CeMg8Ni (P4/m) was studied in r²SCAN, where its enthalpy of formation equals 0.0 eV per atom.

Sr2PdWO6 (P21/c) was studied in r²SCAN, where its enthalpy of formation equals -2.4 eV per atom.

Within GGA-PBE, Fe2VSn (I4/mmm) is found to have an enthalpy of formation of 0.0 eV per atom.

CuV2S4 (Fd-3m) was studied in GGA-PBE, where its enthalpy of formation equals -0.8 eV per atom.

Na2LiVO4 (I-4) was studied in r²SCAN, where its enthalpy of formation equals -2.4 eV per atom.

Within r²SCAN, Li2Ba2Pt12Ga3 (C2/m) (NM calculation) is found to have an enthalpy of formation of -0.6 eV per atom.

Within GGA-PBE, Cs2ZrSe3 (Cmcm) is found to have an enthalpy of formation of -1.4 eV per atom.

AlOBr (Pmmn) was studied in r2SCAN+rVV10, where its enthalpy of formation equals -2.4 eV per atom.

Within r2SCAN+U, Cr3O4 (Immm) is found to have an enthalpy of formation of -2.0 eV per atom. Experiment gives Cr3O4 (phase not stated) a formation enthalpy of -1417.5 kJ/mol, or -2.0987 eV/atom (298 K).

Rb2Li2PtSe3 (Immm) was studied in vdW-DF-cx, where its enthalpy of formation equals -0.9 eV per atom.

NaGaH3 (C2/m) was studied in r²SCAN, where its enthalpy of formation equals -0.2 eV per atom.

Within r2SCAN+rVV10, CsHg3Cl5 (Cmcm) is found to have an enthalpy of formation of -1.1 eV per atom.

Within r2SCAN+rVV10, Cs2SnOSe2 (C2/m) is found to have an enthalpy of formation of -1.3 eV per atom.

Mg(SO3F)2·2H2O (P-1) was studied in r2SCAN+rVV10, where its enthalpy of formation equals -1.7 eV per atom.

Within r2SCANh, PbF2 (P63/mmc) is found to have an enthalpy of formation of -2.5 eV per atom. Experimentally, PbF2 (orthorhombic, Pnma) has a formation enthalpy of -666.5 kJ/mol, or -2.303 eV/atom (298 K).

Within r²SCAN, LiFe(PO4)(OH) (P-1) is found to have an enthalpy of formation of -2.1 eV per atom.

Within r²SCAN, Al2S3 (Cc) is found to have an enthalpy of formation of -1.2 eV per atom. Experiment gives Al2S3 (P61) a formation enthalpy of -172.9 kcal/mol (298 K, combustion microbomb calorimetry).

Li3CuS2 (P-4m2) was studied in GGA-PBE, where its enthalpy of formation equals -1.0 eV per atom.

CaMgSi (Pnma) was studied in LAK, where its enthalpy of formation equals -0.3 eV per atom.

Within r²SCAN, Ac2AgIn (P4/mmm) is found to have an enthalpy of formation of -0.4 eV per atom.

Within HSE, Lu2O3 (Pnma) is found to have an enthalpy of formation of -3.6 eV per atom. Experimentally, Lu2O3 (Ia-3) has a formation enthalpy of -449 kcal/mol.

GdMgAu2 (Fm-3m) was studied in r²SCAN, where its enthalpy of formation equals -0.8 eV per atom.

La2Co (P-3m1) was studied in r²SCAN, where its enthalpy of formation equals 0.0 eV per atom.

Within r²SCAN, V4O9 (Cm) is found to have an enthalpy of formation of -2.5 eV per atom.

KCN (I4mm) was studied in PBE0, where its enthalpy of formation equals -0.3 eV per atom. Experiment gives KCN (Fm-3m) a formation enthalpy of -26.9 kcal/mol (298 K).

Within r2SCAN+rVV10, Li3CaVN3 (C2/m) is found to have an enthalpy of formation of -1.1 eV per atom.

Within GGA-PBE, ZrMnP (Pnma) is found to have an enthalpy of formation of -1.1 eV per atom.

BaMnTc2O6 (P42mc) was studied in r2SCAN+U, where its enthalpy of formation equals -2.1 eV per atom.

Sc2Pt2Sn (P3m1) was studied in r²SCAN, where its enthalpy of formation equals -1.1 eV per atom.

ordered Ta0.5Nb0.5S2 (P-6m2) was studied in r2SCAN+rVV10, where its enthalpy of formation equals -1.2 eV per atom.

Within r²SCAN, NaTlS2 (I-42d) is found to have an enthalpy of formation of -0.7 eV per atom.

RbCrI3 (P-1) was studied in r²SCAN, where its enthalpy of formation equals -1.0 eV per atom.